Simulation summary

Q: What does GGA-PBEsol give for BeZn₂S₂Se (space group P3m1, #156)?
A: The static dielectric constant ε_0 is 9.1.

Task: estimate the LDA result for SrNa (space group Pm3̄m, #221).
Answer: near-Fermi-level density of states (DOS, window half-width ≈ 0.2 eV) 0.766 states/eV per atom and average band velocity magnitude at E_F 6.044 10⁵ m/s